Calculated properties

compound	space group	functional	remark	result
Fr5PaO5	#12	r2SCAN+rVV10	-	number of 6d electrons per protactinium atom in filled states 1.8; DOS-weighted average of E − E_VBM over occupied Pa 6d states -2.16 eV; number of 5f electrons per protactinium atom in filled states 1.6; DOS-weighted average of E − E_VBM over occupied Pa 5f states -1.10 eV; number of 2p electrons per oxygen atom in filled states 5.0; DOS-weighted average of E − E_VBM over occupied O 2p states -1.27 eV
BaAgAsSe3	#12	r2SCAN+rVV10 shifted to the HSE06 gap	-	n(589 nm) at 25° from c 3.10; nb(589 nm) 3.11; refractive index n at 49° from [100] (λ = 589 nm) 3.51
Y3Mg2Pd3In	#38	r²SCAN	metallic, and in good metals electrons carry most of the heat	Pugh's ductility index (B/G) 3.29; longitudinal sound velocity 4.24 km s⁻¹; shear sound velocity 1.97 km s⁻¹; vm 2.22 km s⁻¹; ΘD 237 K; lower limit of lattice thermal conductivity 0.59 W/(m·K)
LaPtSi3	#107	r²SCAN	-	number of 5d electrons per lanthanum atom in filled states 2.2; centroid of the occupied La 5d PDOS (EF = 0) -3.65 eV; number of 4f electrons per lanthanum atom in filled states 0.3; centroid of the occupied La 4f PDOS (EF = 0) -1.99 eV; number of 5d electrons per platinum atom in filled states 8.9; centroid of the occupied Pt 5d PDOS (EF = 0) -4.85 eV
Mg2Ni5GaB2	#127	r²SCAN	-	reflectivity for light of wavelength 450 nm 46 %; reflectivity for light of wavelength 550 nm 53 %; reflectivity for light of wavelength 633 nm 55 %; reflectivity for light of wavelength 650 nm 55 %
ZnScInSe3	Cmcm	r2SCAN+rVV10	-	number of 4p electrons per selenium atom in filled states 4.8; DOS-weighted average of E − E_VBM over occupied Se 4p states -2.90 eV
Ca5Ga2Sn	#140	r²SCAN	-	Ca 3d projected DOS at the Fermi level (states/eV per Ca atom) 0.39; Ga 4s projected DOS at the Fermi level (states/eV per Ga atom) 0.007; Ga 4p projected DOS at the Fermi level (states/eV per Ga atom) 0.80; Sn 5s projected DOS at the Fermi level (states/eV per Sn atom) 0.008; Sn 5p projected DOS at the Fermi level (states/eV per Sn atom) 0.24
Ba2AuIn3Al4	P-4m2	r²SCAN	-	nearest-neighbour Au–Al distance 2.73 Å; nearest-neighbour In–Al distance 2.73 Å; nearest-neighbour Ba–In distance 3.59 Å
Ti2RhSi2	#127	r²SCAN	-	Ti 3d projected DOS at the Fermi level (states/eV per Ti atom) 0.90; Rh 4d projected DOS at the Fermi level (states/eV per Rh atom) 0.43; Si 3p projected DOS at the Fermi level (states/eV per Si atom) 0.081
PtGa2Br8	#12	r2SCAN+rVV10	-	average volume per atom 31 Å^3/atom
CsK2LiCl4	#63	r2SCAN+rVV10	-	Vzz at the Cs nucleus -3.23 ×10²¹ V/m²; EFG asymmetry (Cs) 0.67; abs(CQ) for Cs 0.268 MHz; highest Cs NQR frequency 0.055 MHz; Vzz at the K nucleus 0.42 ×10²¹ V/m²; EFG asymmetry (K) 0.77
BaRhZnIn2	#123	r²SCAN	-	Ba 5d projected DOS at the Fermi level (states/eV per Ba atom) 1.32; Rh 4d projected DOS at the Fermi level (states/eV per Rh atom) 0.68; Zn 3d projected DOS at the Fermi level (states/eV per Zn atom) 0.008; In 5s projected DOS at the Fermi level (states/eV per In atom) 0.028; In 5p projected DOS at the Fermi level (states/eV per In atom) 0.52